First-principles data

Crystal & Symmetry & Case & Functional & Calculated electronic band gap [eV] \\
\hline
Zn$_{5}$S$_{3}$Se$_{2}$ & R3m, #160 & ε_[0001] = -1.5%, uniaxial & r2SCANh & 2.74 \\
In$_{4}$SnSb$_{2}$Se & Aem2, #39 & - & MGGAC & 0.18 \\
YLuIn$_{2}$Al$_{4}$ & P4/mmm, #123 & - & r2SCAN & 0.00 \\
HgN$_{3}$O$_{6}$Tl & R3, rhombohedral & - & HSE06 & 2.68 \\
Li$_{2}$CaNb$_{2}$O$_{7}$ & I4/mmm, #139 & - & HSE06 & 2.93 \\
V$_{2}$W$_{4}$C$_{3}$N$_{3}$ & P3m1, #156 & - & PBEsol+DMFT & 0.00 \\
BiVCl$_{6}$ & R$\bar{3}$, #148 & - & HSE06 & 2.57 \\
Ba$_{4}$IrSe$_{6}$ & R$\bar{3}$c, #167 & - & HLE17 & 0.00 \\